crystal; case; method; remark; result
NH overlayer on the Al/Cu-terminated θ-CuAl2(101) surface; 1.41 nm² cell; rev-vdW-DF2; "not checked against measurements; lies above a mixture of thinner and denser layers in rev-vdW-DF2"; average formation energy per adsorbate at a coverage of 2.1 nm⁻², relative to gas-phase NH3 and H2 -0.84 eV
adlayer of NiCp on Al-terminated NiAl(100); 1.49 nm² cell; optB88-vdW//rev-vdW-DF2; not checked against measurements; E_f per adsorbate at 4.7 nm⁻² (average, referenced to Ni(s), CH4(g) and H2(g)) 4.63 eV
MeCp adlayer on the Rh(100) surface; 1.82 nm² cell; optB88-vdW//rev-vdW-DF2; "not checked against measurements; a forced packing, past saturation"; average formation energy per adsorbate at a coverage of 3.3 nm⁻², relative to gas-phase CH4 and H2 4.57 eV